DFT results

anatase titania, point defect N_O, net spin 0 μB at charge +1 and 1 μB at charge 0, in a metastable form at charge +1 by DD-r2SCAN (remark: one charge is never the lowest (negative U); a lower electronic state was found; such barriers missed their lab check, and real ones can be far lower) => electron capture barrier Eb (classical, CCD, initial charge state q = +1) 1.29 eV, Marcus electron-capture barrier, q = +1 1.63 eV
4H-silicon carbide [P6₃mc], C_Si-Cl_C, on the hexagonal site of C and the quasi-cubic site of Si, net spin 1 μB at charge +2 and 0 μB at charge +1, in a metastable form at charge +2 by HISS (remark: such barriers missed their lab check, and real ones can be far lower) => hole capture barrier Eb (classical, CCD, initial charge state q = +1) 0.61 eV, Marcus barrier for hole capture in charge state +1 1.13 eV
HfZrO₄ (HZO) [Pc], V_O-Hᵢ, on the O site with 2 Hf + 1 Zr neighbours at a mean 2.11 Å, net spin 1 μB at charge +2 and 0 μB at charge +1, in a metastable form at charge +1 by DFT (r2SCAN) (remark: one charge is never the lowest (negative U); the pair isn't bound at some charges; such barriers missed their lab check, and real ones can be far lower) => electron capture barrier Eb (classical, CCD, initial charge state q = +2) 0.06 eV, Marcus electron-capture barrier, q = +2 0.03 eV
ZnO (zinc(II) oxide), point defect Ni_Zn, net spin 3 μB at charge +1 and 2 μB at charge 0 by DD-r2SCAN (remark: from an extrapolated curve; such barriers missed their lab check, and real ones can be far lower) => electron capture barrier Eb (classical, CCD, initial charge state q = +1) 0.28 eV, hole capture barrier Eb (classical, CCD, initial charge state q = 0) 0.03 eV
polar orthorhombic hafnia [Pca2₁], point defect Mg_Hf, net spin 1 μB at charge -1 and 0 μB at charge -2 by hybrid DFT (HSE06) (remark: one charge is never the lowest (negative U); from an extrapolated curve; such barriers missed their lab check, and real ones can be far lower) => hole capture barrier Eb (classical, CCD, initial charge state q = -2) 0.00 eV, Marcus barrier for hole capture in charge state -2 0.01 eV
wurtzite GaN [P63mc], In on Ga's site next to a vacancy of Ga, net spin 2 μB at charge +1 and 3 μB at charge 0 by HISS (remark: the same atoms are lower as another defect; may be a broken-symmetry spin state; the spin is unsure; the carrier changes its orbital on the way; such barriers missed their lab check, and real ones can be far lower) => hole capture barrier Eb (classical, CCD, initial charge state q = 0) 0.11 eV, Marcus barrier for hole capture in charge state 0 0.14 eV
GaAs (gallium(III) arsenide), point defect Taᵢ, net spin 2 μB at charge +1 and 1 μB at charge 0 by DFT (r2SCAN) (remark: the carrier changes its orbital on the way; one charge would lose its carrier to a band; such barriers missed their lab check, and real ones can be far lower) => electron capture barrier Eb (classical, CCD, initial charge state q = +1) 0.09 eV, Marcus electron-capture barrier, q = +1 0.08 eV, Marcus barrier for hole capture in charge state 0 0.98 eV
θ-Al2O3 [C2/m], Hf on Al's site, on the Al site with 6 O neighbours at a mean 1.93 Å, net spin 1 μB at charge 0 and 0 μB at charge -1 by HISS (remark: such barriers missed their lab check, and real ones can be far lower) => electron capture barrier Eb (classical, CCD, initial charge state q = 0) 0.08 eV, Marcus electron-capture barrier, q = 0 0.07 eV